c-BP, As interstitial (As(i)), q = -1, without phonon-carrier scattering
functional: PBEsol (partly with r²SCAN force constants) + T-matrix and Boltzmann transport
remark: the same calculation in r2SCAN missed its lab check on dopants that give free carriers; from a small supercell, whose images affect the defect strongly
defect density threshold for 10% suppression of κ_ph at T = 300 K: 8.5e+17 per cm³
defect density threshold for 50% suppression of κ_ph at T = 300 K: 1.8e+19 per cm³

amorphous InGaZnO4 generated with a cooling rate of 270 K/ps, O atom (bonded to 1 Ga and 2 Zn at 1.83 to 1.92 Å), no defects, quench #1
functional: r²SCAN with semicore states
remark: such values missed their lab check; a learned potential made the glass
nuclear quadrupole coupling constant C_Q of ¹⁷O: 4.81 MHz

Al(CH3)ClF adsorbed on the Al-terminated Al3Ta(110) surface
functional: rev-vdW-DF2
remark: this method missed its lab check
chemisorption or physisorption energy (negative if bound): -2.05 eV
ΔE_f (vs. Al(s), CH4(g), HCl(g), HF(g), H2(g)): -3.84 eV

Cl⁺ fragment ion production via e⁻ + SiH2ClI → SiH2I + Cl⁺ + 2e⁻ in the gas phase
functional: r²SCAN-D4//ωB97X-D3(BJ)
remark: not checked against measurements
thermochemical threshold at 0 K: 17.49 eV

amorphous Si3N4 with 4.3 NH2 and 4.3 NH per nm², reaction N-H* + Hf(OiPr)4 → N-Hf(OiPr)3* + iPrOH (Hf(OiPr)4 = tetraisopropoxohafnium) at a full inhibitor layer of acetylacetone (enol) (bound by Hacac + NH2* → C5H7O2* + NH3; 3.4 per nm²), less one molecule per cell,, 1.16 nm² cell, gas at 10 Pa
functional: transition-state theory on optB88-vdW//r²SCAN+rVV10
remark: not checked against measurements; from a constrained structure, not a true saddle; its edge-sharing tetrahedra may be unusually reactive; one patch of a glass that a learned potential made; the slab has a lower form; with estimated vibrations
log10 of the reactive uptake coefficient at 250 °C: -21.6

clean (010)-oriented NiSi surface (Pnma convention, b shorter than a and c), Cl atom (bonded to Mo, and to Si of the surface; one of 2 alike) of intact adsorbed MoCl5, 0.89 nm⁻² coverage
functional: PBEsol ΔSCF on r²SCAN+rVV10 geometries
remark: not checked against measurements; the thin slab distorts; the surface is metastable, as it has a lower form; partly dissociated, with a bond stretched by over 18%; at best metastable, as a reacted form is lower
Cl 2p3/2 binding energy plus the adsorbate-free surface's work function minus the 2p3/2 binding energy of Cl bonded to H in gaseous HCl: -3.59 eV

Si, As–C complex (As(Si)–C(i)), charge 0, spin 1/2, about Cs symmetry, nucleus: As with 1 C at 1.90 Å and 2 Si at 2.34 Å, part of the defect, 1.9 Å from the atom with the most spin
functional: PBEsol on HSE06 geometries
remark: sensitive to the k-mesh; the isotropic part lacks core polarization; in a test radical the isotropic part was over 25% off the all-electron value
isotropic part of the ⁷⁵As hyperfine interaction: -8.95 MHz
axial hyperfine interaction parameter b for ⁷⁵As (where A∥ = a + 2b): -2.82 MHz

lanthanum-doped HfO2 in the polar Pca2_1 phase, La on 6.25% of cation sites with compensating V_O on 1.56% of O sites, (111) film, equibiaxial strain +2%, one SQS realization, cell contents Hf30La2O63
functional: GGA-PBEsol
remark: not checked against measurements
mean static dielectric constant at fixed strain: 27.0
out-of-plane static relative permittivity of the film, strain-clamped: 25.1
average high-frequency dielectric constant ε_∞: 5.09
ε_11^S (static, a = long axis): 22.6
b-axis static k value at fixed strain: 28.4
static dielectric tensor component ε_33 at fixed strain, with 3 along the polar axis c: 29.9

CH3CHCH adsorbed on Al-terminated γ-TiAl(110)
functional: r²SCAN+rVV10//rev-vdW-DF2
remark: the same calculation in rev-vdW-DF2 missed its lab check; the slab's lower magnetic state isn't used
energy of formation from CH4(g) and H2(g): 2.73 eV

gaseous [FeCl3]2
functional: ωB97M(2)//PBE0-D3(BJ)
remark: a ground state's spin is unsure
energy of the undecet relative to the singlet: 7.6 kJ/mol

β-Ga2O3 in C2/m, N on O's site next to a vacancy of O, in the lowest form on its migration path
functional: r²SCAN
remark: a rival form or path lies close; not checked against measurements
minimum principal component of the elastic dipole tensor, charge state +1, Fermi level at the valence band maximum (positive for expansion): 2.0 eV
middle eigenvalue of the elastic dipole tensor, charge state +1, E_F at the valence band maximum (positive for lattice expansion): 4.6 eV
highest principal component of the elastic dipole tensor, P_max (charge state +1, Fermi level at the valence band maximum, positive for expansion of the host): 6.8 eV

reactant complex of the gas-phase protolysis Cu(iPr-amd) + HCOOH → Cu(HCOO) + HiPr-amd, singlet; HiPr-amd: N,N'-diisopropylacetamidine, iPr-amd: N,N'-diisopropylacetamidinate
functional: ωB97M-V//ωB97X-D3(BJ)
remark: not checked against measurements
enthalpy minus the summed enthalpies of the isolated reactants, all at 298 K: -70.3 kJ mol⁻¹

NaTl-type LiZn in No. 227, r²SCAN geometry
functional: HSE06 + Boltzmann transport with a constant mean free path
remark: the same calculation in r2SCAN missed its lab check
apparent charge-carrier density from the modulus of the mean Hall constant at 295 K: 12.2 ×10²² cm⁻³
Hall mobility per nanometre of carrier mean free path (T = 295 K): 0.611 cm²/(V s)

asymmetric Σ3 [1-10] tilt boundary in NaCl-type HfN with (110) of one grain facing (114) of the other
functional: r²SCAN
remark: a lower structure may exist
minimum Hf-Hf distance: 3.03 angstrom
minimum Hf-N distance: 2.11 angstrom
minimum N-N distance: 2.74 angstrom

the aqueous cleavage of the Si-Ge bond of SiH2(OH)-GeH3 (a cluster model of SiGe) by OH⁻, 3 further explicit waters, etchant at 1 mol/L, associative path
functional: ωB97M-V/C-PCM//B3LYP-D4
remark: this method missed its lab check; the change with temperature is unreliable; ωB97M-V's barriers for Ge and SiGe are far above those from measured etch rates
log10 of the reaction rate per bond in 1/s from the Eyring equation at 80 °C with 1 M etchant: 4.4

fragmentation of a free PdI molecule into atomic palladium and the I⁻ anion upon electron capture
functional: ωB97M-V//ωB97X-D3(BJ)
remark: not checked against measurements; includes a large, rough spin-orbit shift
thermochemical threshold at 0 K: -1.04 eV